{"compound": "Ir5In6", "space_group": "Immm", "method": "r2SCAN meta-GGA", "interband ε2 (0.5 eV)": 61, "interband ε2 (0.75 eV)": 30, "interband ε2 (1 eV)": 24, "interband ε2 (1.25 eV)": 26, "interband ε2 (1.5 eV)": 29, "interband ε2 (2 eV)": 14}
{"compound": "A15 Zr3Sn", "method": "r2SCAN meta-GGA", "field gradient Vzz (Zr) [×10²¹ V/m²]": 8.30, "field gradient's asymmetry (Zr)": 0.00, "quadrupole coupling size (Zr) [MHz]": 35.3, "highest NQR line (Zr) [MHz]": 10.6, "field gradient Vzz (Sn) [×10²¹ V/m²]": 0.00}
{"compound": "La6AuSn2", "space_group": "P-62m", "method": "r2SCAN meta-GGA", "mean Bader charge (La) [e]": 1.01, "mean Bader charge (Au) [e]": -2.21, "mean Bader charge (Sn) [e]": -1.93}
{"compound": "LaAlO3", "space_group": "Cmcm", "method": "r2SCAN meta-GGA", "elastic constant (C44) [GPa]": 81.5, "elastic constant (C55) [GPa]": 76.5, "elastic constant (C66) [GPa]": 46.8}
{"compound": "Ti4GeSi7", "space_group": "#24", "method": "r2SCAN meta-GGA", "nearest neighbours (Si–Si) [Å]": 2.51, "nearest neighbours (Ti–Si) [Å]": 2.54, "nearest neighbours (Ti–Ge) [Å]": 2.56}
{"compound": "Sr2Ir2Cu", "space_group": "Immm", "method": "r2SCAN meta-GGA", "mean Bader charge (Sr) [e]": 1.32, "mean Bader charge (Ir) [e]": -1.20, "mean Bader charge (Cu) [e]": -0.23}
{"compound": "BaAgZn2", "space_group": "#63", "method": "r2SCAN meta-GGA", "resistivity times mean free path along worst axis [×10⁻¹⁶ Ω m²]": 34.5}
{"compound": "Ca2Zn2Sb3", "space_group": "C2/m", "method": "r2SCAN+rVV10", "nearest neighbours (Zn–Sb) [Å]": 2.67, "nearest neighbours (Ca–Sb) [Å]": 3.13}
{"compound": "W2CuP3", "space_group": "C2/m", "method": "r2SCAN meta-GGA", "interband ε2 (3 eV)": 15, "interband ε2 (5 eV)": 13}
{"compound": "CaFe2Ge2", "space_group": "C2/m", "method": "r2SCAN meta-GGA", "states at the Fermi level per eV per atom of its element (Ca 3d)": 0.15, "states at the Fermi level per eV per atom of its element (Fe 3d)": 0.58, "states at the Fermi level per eV per atom of its element (Ge 4s)": 0.014, "states at the Fermi level per eV per atom of its element (Ge 4p)": 0.16}
{"compound": "Ca4PtO6", "space_group": "#167", "method": "GW (G₀W₀@r2SCAN)", "computed band gap [eV]": 4.71}
{"compound": "Mg2IrSi", "space_group": "#194", "method": "r2SCAN meta-GGA", "resistivity times mean free path along worst axis [×10⁻¹⁶ Ω m²]": 438}